r²SCAN+rVV10 run on isolated slab with 8 metal-atom layers built from bulk ferroelectric Pca21 HfO2 in the (101) orientation, polar c axis, 36 Å² surface cell with 3 H2O adsorbed per face and 1 H⁺ moved from the P+ face to the P− face (remark: not checked against measurements) finished: bulk-normalized polar displacement at the slab center (component along the bulk polarization) = 105 %, magnitude of the lateral cation–anion polar displacement at the film's mid-thickness = 0.203 angstrom, polar shift of the cation sublattice against the anion sublattice at the slab center, toward the positive face = 0.225 angstrom
r²SCAN+rVV10 run on isolated slab with 5 metal-atom layers built from bulk ferroelectric Pca21 ZrO2 in the (111) orientation, polar axis along c, 1 HF adsorbed on each surface per 46 Å² cell (remark: not checked against measurements; it may have no barrier to the lower form; only metastable) finished: bulk-normalized polar displacement at the slab center (component along the bulk polarization) = 74 %, magnitude of the lateral cation–anion polar displacement at the film's mid-thickness = 0.213 angstrom, polar shift of the cation sublattice against the anion sublattice at the slab center, toward the positive face = 0.070 angstrom
r²SCAN+rVV10 run on isolated slab with 8 metal-atom layers built from bulk ferroelectric Pca21 Hf0.5Zr0.5O2 in the (110) orientation, polar c axis, alternating Hf and Zr planes, 2×1 supercell, clean surfaces (remark: not checked against measurements) finished: bulk-normalized polar displacement at the slab center (component along the bulk polarization) = 97 %, magnitude of the lateral cation–anion polar displacement at the film's mid-thickness = 0.281 angstrom, abs. OOP polar displacement, cations vs. anions, film center = 0.000 angstrom